Calculations on Ti substituting for Al at the coincidence interface of Al-terminated θ-CuAl2(001) with two sheets of graphene (most stable solute position, coverage one atom per 1.08 nm², 3:20 matching of surface cells, rotation 15°, graphene strain 3.5% and -0.4%) with r²SCAN+rVV10 (remark: an idealized interface, with no sites tried inside the graphene) yield a shortest Ti–Cu interatomic distance involving the solute of 2.61 Å, a shortest Ti–Al interatomic distance involving the solute of 2.75 Å, a local magnetic moment of the Ti solute from Hirshfeld analysis of 0.00 μB and an atomic volume of the Ti solute (Voronoi) of 15.4 Å3.